an antiparallel bilayer of CdI2-type PbBr2 in AbC AcB stacking, sites lettered from the bottom, anions in capitals | HSE06 on r²SCAN+rVV10 geometries (remark: not checked against measurements) | mean on-site electrostatic potential of the top layer with respect to that of the bottom layer: -34.9 mV